Q: What does PET-OMat-S (machine-learned potential) give for rhombohedral Fe4 Mn2 Ni1(11-20) (space group R-3m) (t_film = 6.0 Å)?
A: The surface energy is 2.51 J/m².